Calculated properties

Task: estimate the r2SCAN result for ordered Sn1.5Si5.5C in P3m1, no. 156.
Answer: density of states within about 0.4 eV of the Fermi level 0.104 states/eV per atom

Q: What does r2SCAN give for Li2MgIrO4 in P2/m, no. 10?
A: The density of states within about 0.4 eV of the Fermi level is 0.315 states/eV per atom, the spin polarisation near the Fermi level is -67.83 % and the largest spin moment on one atom is 0.623 μB.

Task: estimate the PBEsol+D3(BJ) result for Ca2Cu3AlGe4 in P-4m2, no. 115.
Answer: density of states within about 0.4 eV of the Fermi level 0.262 states/eV per atom

Q: What does r2SCAN+SOC give for PtCu3Zn4 in Pmma, no. 51?
A: The density of states within about 0.4 eV of the Fermi level is 0.282 states/eV per atom.

Q: What does HSE06 give for TaPt4Zn3 in P4/mmm, no. 123?
A: The density of states within about 0.4 eV of the Fermi level is 0.257 states/eV per atom.

Task: estimate the PBEsol result for TiNb5C2As2 in Amm2, no. 38.
Answer: density of states within about 0.4 eV of the Fermi level 0.514 states/eV per atom and energy of mixing from Nb3CAs and Ti3CAs in the Cmcm structure -24.88 meV/atom

Q: What does PBEsol give for RhPt12In3 in P4/mmm, no. 123?
A: The density of states within about 0.4 eV of the Fermi level is 0.904 states/eV per atom.

Task: estimate the HSE06 result for Ti2Pd3 in C2/m.
Answer: density of states within about 0.4 eV of the Fermi level 0.492 states/eV per atom

Task: estimate the EV93 result for La3Pt2Cu2Ge4 in Immm, no. 71.
Answer: density of states within about 0.4 eV of the Fermi level 0.629 states/eV per atom

Q: What does HISS give for a neutral Al vacancy in Zr3CuAl3Ge2 in P-62m, no. 189 (27-atom cell)?
A: The density of states within about 0.4 eV of the Fermi level is 0.364 states/eV per atom.

Task: estimate the HISS result for a neutral Sc interstitial in Sc5Sb4Se in Immm (30-atom cell).
Answer: density of states within about 0.4 eV of the Fermi level 0.356 states/eV per atom

Q: What does PBEsol give for Sr3FeN3 in P63/m?
A: The density of states within about 0.4 eV of the Fermi level is 0.378 states/eV per atom and the largest spin moment on one atom is 1.444 μB.

Q: What does PBEsol give for In substituting for Ge (5-fold site) in CaPdPtGe2 in Cmme (1 in 12)?
A: The density of states within about 0.4 eV of the Fermi level is 0.471 states/eV per atom.

Task: estimate the HSE06 result for a neutral Ga-on-Pd antisite in CaPtPdGa2 in P4/nmm, no. 129 (30-atom cell).
Answer: density of states within about 0.4 eV of the Fermi level 0.395 states/eV per atom

Task: estimate the OFR2 result for a neutral vanadium vacancy in V2W3N5 in P-6m2, no. 187 (40-atom cell).
Answer: density of states within about 0.4 eV of the Fermi level 0.439 states/eV per atom

Task: estimate the PBEsol result for Ti3TaNb2Ru6 in P-3m1, no. 164.
Answer: density of states within about 0.4 eV of the Fermi level 1.095 states/eV per atom, shear modulus (Hill average) 73.89 GPa, Young's modulus (Hill average) 201.6 GPa, elastic constant C11 355.4 GPa, elastic constant C12 199.2 GPa and elastic constant C13 187.7 GPa

Q: What does HSE06 give for a substitutional Cu impurity at the Pd site (site 4 of 4) in YTi2Pd9 in P4/mmm, no. 123 (1 in 18)?
A: The density of states within about 0.4 eV of the Fermi level is 0.149 states/eV per atom.

Q: What does optPBE-vdW give for LaAl3Ge2 in P63/mmc (remark: doubtful)?
A: The density of states within about 0.4 eV of the Fermi level is 0.451 states/eV per atom.

Task: estimate the r2SCAN result for Ta2CSi in P63/mmc.
Answer: density of states within about 0.4 eV of the Fermi level 0.314 states/eV per atom

Task: estimate the r2SCAN+rVV10 result for TiSnPt2Se8 in C2/m.
Answer: density of states within about 0.4 eV of the Fermi level 0.224 states/eV per atom

Q: What does r2SCAN give for TiFeP in Pnma, no. 62?
A: The density of states within about 0.4 eV of the Fermi level is 0.664 states/eV per atom.

Q: What does PBEsol give for a substitutional Pb impurity at the Bi site in Sc4ZrNi2Bi in Fmmm, no. 69 (1 in 4)?
A: The density of states within about 0.4 eV of the Fermi level is 1.118 states/eV per atom.

Task: estimate the SOGGA result for WC-type NbN.
Answer: density of states within about 0.4 eV of the Fermi level 0.158 states/eV per atom

Q: What does HISS give for La2IrPt3Ga4 in C222, no. 21?
A: The density of states within about 0.4 eV of the Fermi level is 0.434 states/eV per atom.

Q: What does HSE06 give for a neutral La vacancy in LaAu2Ge2 in P4/nmm, no. 129 (40-atom cell)?
A: The density of states within about 0.4 eV of the Fermi level is 0.325 states/eV per atom.

Task: estimate the HSE06 result for a neutral Ga vacancy (site 3 of 3) in ZrCu6Ga6 in C2/m (26-atom cell).
Answer: density of states within about 0.4 eV of the Fermi level 0.243 states/eV per atom

Task: estimate the LDA result for Sc3Co2In4 in P-6, no. 174.
Answer: density of states within about 0.4 eV of the Fermi level 0.648 states/eV per atom, spin polarisation near the Fermi level -10.96 % and largest spin moment on one atom 0.475 μB

Task: estimate the OFR2 result for a substitutional Re impurity at the Al site (6-fold site) in Cu2Al3 in P-3m1, no. 164 (1 in 18).
Answer: density of states within about 0.4 eV of the Fermi level 0.329 states/eV per atom

Q: What does HSE06 give for Y8ZnP3Te4 in R-3m, no. 166?
A: The density of states within about 0.4 eV of the Fermi level is 0.330 states/eV per atom.

Q: What does HSE06 give for a neutral S vacancy in Ti2S3 in P-31c, no. 163 (40-atom cell)?
A: The density of states within about 0.4 eV of the Fermi level is 0.395 states/eV per atom.

Q: What does r2SCAN+rVV10 give for a neutral Au vacancy in HfAuCu4 in F-43m, no. 216 (24-atom cell)?
A: The density of states within about 0.4 eV of the Fermi level is 0.437 states/eV per atom.

Q: What does PBEsol give for Y3Pt2Au3 in P31m, no. 157?
A: The density of states within about 0.4 eV of the Fermi level is 0.563 states/eV per atom.